Calculated properties

Formula & Space group & Case & Theory & Result \\
\hline
TlCu2S2 (101) surface & I4/mmm, no. 139 & terminated by S over Cu & r²SCAN & vertical relaxation of surface sulfur (negative towards the centre of the slab) 0.11 Å \\
AgCuZrTe3 (100) surface & C2/m, no. 12 & terminated by Cu over Te & r2SCAN+rVV10 & vertical relaxation of surface copper (negative towards the centre of the slab) -0.40 Å \\
CsCl-type VRu (100) surface & - & terminated by half a plane of Ru over V & r²SCAN & vertical relaxation of surface ruthenium (negative towards the centre of the slab) -0.30 Å \\
Ba5Sb4 (001) surface & Cmce, no. 64 & terminated by 2 Ba over Sb & r2SCAN+rVV10 & vertical relaxation of surface barium (negative towards the centre of the slab) -0.24 Å \\
Ni3AuSi6 & R-3m & (10-11) surface, ending in half a plane of Ni over Si, Si, Si, Ni and Au & r²SCAN & vertical relaxation of surface nickel (negative towards the centre of the slab) -0.17 Å \\
NdNiB5O10 (010) surface & P2_1/c, no. 14 & terminated by half a plane of O over 2 B (out of NiB2O2), O, BO (out of BO2), O (out of BO2), NiO2 (out of NiB2O2), O, half a plane of O, NdB2, O, O, O, O, NdB2, 2 O, O, NiB2O2, O, BO2 and BO2 & r2SCAN+U & vertical relaxation of surface oxygen (negative towards the centre of the slab) -0.14 Å \\
PtSnS (120) surface & Pca2_1, no. 29 & terminated by Pt over Sn2S2 & r²SCAN & vertical relaxation of surface platinum (negative towards the centre of the slab) -1.04 Å \\
TbCo4B4 & P42/nmc & (100) surface, ending in B over half a plane of Co and TbCo2B2 & r²SCAN & vertical relaxation of surface boron (negative towards the centre of the slab) -0.39 Å \\
MoCo2B4 (011) surface & Immm, no. 71 & terminated by half a plane of Mo over Co & r²SCAN & vertical relaxation of surface molybdenum (negative towards the centre of the slab) -0.19 Å \\
uranyl iodate (UO2(IO3)2) & P2_1/c, no. 14 & (010)-oriented surface, terminated by O over I & r²SCAN & vertical relaxation of surface oxygen (negative towards the centre of the slab) 0.08 Å \\
Sr2PdSb2 (001) surface & C2/m, no. 12 & terminated by Sr over Sb & r2SCAN+rVV10 & vertical relaxation of surface strontium (negative towards the centre of the slab) 0.01 Å \\
NaMo3Se3 & P63/m & (10-10) surface, ending in Se over Na & r²SCAN & vertical relaxation of surface selenium (negative towards the centre of the slab) -0.01 Å \\